DFT results

We ran r2SCAN+rVV10 on a single Al adatom on W(110) and found that its nearest W neighbor distance in the transition-state geometry of the most favorable hop is 2.56 Å, its zTS − z_top(clean) for the lowest-barrier hop is 2.09 Å, its q_Bader(TS), lowest-barrier hop is 0.76 e and its abs(ms) of the adatom from Hirshfeld partitioning, saddle point of the lowest-barrier hop is 0.00 Bohr magnetons.